Computed values

dehydrated amorphous SiO₂ with strained, exposed Si sites and 1.4 free OH/nm², surface O atom (bonded to Si, and to Xe of the adsorbate; 0.8 Å below the adsorbate-free surface's top heavy atom) beside reacted XeF2 (split into FXe (on O) and F (on Si)), coverage 0.69 per nm² by r2SCAN ΔSCF on r2SCAN+rVV10 geometries (remark: its lab check passed, but had no case like this; one small patch, and a learned potential made the glass; the surface is metastable, as it has a lower form; other products may be lower) -> O 1s BE (vs. E_vac of the adsorbate-free surface, one-point calibration to experiment) 537.44 eV, O 1s CLS relative to the substrate component -0.73 eV, O 1s CLS in the initial-state approximation, relative to the substrate peak 0.11 eV, O 1s final-state shift vs. the substrate line -0.84 eV
hydroxylated monoclinic HfO2(-111), with 2.3 terminal OH and 2.3 bridging OH per nm², surface O atom (bonded to Hf, and to Hf of the adsorbate; accepting an H bond from O; level with the adsorbate-free surface's top heavy atom) beside the adsorbed product of the step O-Hf(NMe2)3* + H2O → O-Hf(NMe2)2(OH)* + HNMe2 (earlier: Hf(NMe2)4 binds at O-H and loses NMe2 as HNMe2), coverage 0.76 per nm² by HSE06 ΔSCF on r2SCAN+rVV10 geometries (remark: its lab check passed, but had no case like this; the product may have lower forms) -> O 1s BE (vs. E_vac of the adsorbate-free surface, one-point calibration to experiment) 534.94 eV, O 1s CLS relative to the substrate component -0.25 eV
a-Al₂O₃ with OH coverage of 7.2 nm⁻², surface O atom (bonded to H and 2 Al; donating an H bond to O; 2.5 Å below the adsorbate-free surface's top heavy atom) beside intact adsorbed BF3, coverage 0.90 per nm² by HSE06 ΔSCF on r2SCAN+rVV10 geometries (remark: its lab check passed, but had no case like this; one small patch, and a learned potential made the glass; the surface is metastable, as it has a lower form; a bond of the surface opens) -> O 1s BE (vs. E_vac of the adsorbate-free surface, one-point calibration to experiment) 538.14 eV, O 1s CLS relative to the substrate component 2.15 eV
NH₂/H-terminated Si(100)-(2×1) (one of each per dimer, all NH₂ on the same side of the dimer row), O atom (in C5H8O2; bonded to C, and to Si of the surface; accepting an H bond from O) of reacted acetylacetone (enol) (inserted into a surface Si-Si bond), coverage 0.85 per nm² by HSE06 ΔSCF on r2SCAN+rVV10 geometries (remark: other products may be lower) -> O 1s BE (vs. E_vac of the adsorbate-free surface, one-point calibration to experiment) 535.85 eV
bare W(110), O atom (bonded to C, and to 2 W of the surface) of intact adsorbed CO2, coverage 0.88 per nm² by PBEsol ΔSCF on r2SCAN+rVV10 geometries (remark: its lab check passed, but had no case like this; at best metastable, as a reacted form is lower) -> O 1s core-level binding energy (CLBE, Fermi-level reference, aligned to one measured peak) 531.53 eV
HfO2/SiO2 on Si(001) (model 2), mean line of the regular O atoms inside the amorphous SiO2 on the channel's lower face in a stack by HSE06 ΔSCF (remark: one small model of the interface; includes this model's interface dipole) -> O 1s binding energy relative to the Si valence band maximum, calibrated to one experimental peak 531.84 eV
clean Si₀.₅Ge₀.₅(100)-p(2×2) with buckled dimers, O atom (bonded to H and C) of intact adsorbed acetic acid, coverage 0.82 per nm² by PBEsol ΔSCF on r2SCAN+rVV10 geometries (remark: one random arrangement of the alloy; less sure, as electrons probably drifted into a level that the hole pulls down) -> O 1s BE (vs. E_vac of the adsorbate-free surface, one-point calibration to experiment) 538.85 eV
amorphous InGaZnO4 with 6.9 OH per nm², surface O atom (bonded to Ga, and to Zr of the adsorbate; 0.5 Å below the adsorbate-free surface's top heavy atom) beside the adsorbed product of the step O-Zr(NEtMe)3* + H2O → O-Zr(NEtMe)2(OH)* + HNEtMe (earlier: Zr(NEtMe)4 binds at O-H and loses NEtMe as HNEtMe), coverage 0.86 per nm² by r2SCAN ΔSCF on r2SCAN+rVV10 geometries (remark: its lab check passed, but had no case like this; one small patch, and a learned potential made the glass; the surface is metastable, as it has a lower form; the product may have lower forms) -> O 1s BE (vs. E_vac of the adsorbate-free surface, one-point calibration to experiment) 534.74 eV, O 1s CLS relative to the substrate component 0.19 eV, O 1s CLS in the initial-state approximation, relative to the substrate peak -0.13 eV, O 1s final-state shift vs. the substrate line 0.32 eV